| formula | space group | case | method | result | measured |
|---|---|---|---|---|---|
| Sn₄AgCs₃ | Pmmn, No. 59 | - | PBE | net magnetic moment μ 0.00 μB per atom | - |
| PdNa₃H₅ | P4/mbm, No. 127 | - | HSE06 | calculated band gap Eg 3.42 eV | - |
| Os₂LiNaO₆ | Pc, No. 7 | - | r²SCAN | heat of formation -1.45 eV atom⁻¹ | - |
| titania | P-31m, No. 162 | - | r2SCANh | heat of formation -3.27 eV atom⁻¹ | TiO2 (phase not stated): formation enthalpy -944.7 kJ/mol, or -3.264 eV/atom (298 K) |
| IrNiBa₂O₆ | Fm-3m, No. 225 | - | r2SCAN+U | largest atomic magnetic moment 1.76 Bohr magnetons; magnetisation μ0M 0.45 T; magnetic energy difference ΔE = E_other − EFM (lowest-energy other order) 4 meV per magnetic atom | - |
| InMg₅ | P4/mmm, No. 123 | - | r²SCAN | net magnetic moment μ 0.00 μB per atom | - |
| Nb₄TaSi₂B | Ima2, No. 46 | no spin | PBE | calculated band gap Eg 0.00 eV | - |
| ReNi₃O₆ | R3, No. 146 | - | r2SCAN+rVV10 | net magnetic moment μ 0.10 μB per atom | - |